First-principles data

Formula & Symmetry & Case & Theory & Result \\
\hline
TiTa4Nb5 & P4/mmm & - & r2SCAN & elastic constant C11 241 GPa; elastic constant C12 137 GPa; elastic constant C13 139 GPa; elastic constant C33 238 GPa; elastic constant C44 34.9 GPa; elastic constant C66 42.1 GPa \\
tin germanide (Sn₃Ge) & P-4m2 & 119Sn Mössbauer spectrum & r2SCAN & average isomer shift relative to CaSnO₃ or SnO₂ 1.97 mm/s \\
PrRhSn & P-62m & - & r2SCAN & small-sphere absorption in water over the 400–700 nm range 12 μm²/μm³; small-sphere absorption in water over the 700–1350 nm range 5.7 μm²/μm³ \\
MnRu₃Al₄ intermetallic & I4/mmm & - & r2SCAN & EFG V_zz (Mn) -1.96 ×10²¹ V/m²; η_Q(Mn) 0.25; magnitude of the Mn quadrupole coupling constant 15.6 MHz; position of the highest-frequency peak in the manganese NQR spectrum 4.62 MHz; EFG V_zz (Al) 0.19 ×10²¹ V/m²; η_Q(Al) 0.35 \\